Task: estimate the DD-PBE0 on HSE06 geometries result for Fe_Si in beta-trisilicon tetranitride [#176] (charge 0, spin 2, about Cs symmetry, nucleus: N with 3 Si at 1.73 to 1.74 Å, 4.45 Å from the atom with the most spin) (remark: the ground state is unsure).
Answer: ¹⁴N isotropic hyperfine coupling constant -0.48 MHz, ¹⁴N anisotropic hyperfine constant b (A∥ = a + 2b) -0.32 MHz, ¹⁴N nuclear quadrupole coupling constant -2.18 MHz and Voronoi atomic spin population ρ -0.024 electrons